DFT results

## the gas-phase oxidative addition Rh(CH2CHCH2)(CO) + GeH4 → RhH(CH2CHCH2)(GeH3)(CO)
ωB97X-D3(BJ) results
remark: the bond is only partly broken in the product
partial charge on the product's rhodium atom (Hirshfeld scheme): 0.18 e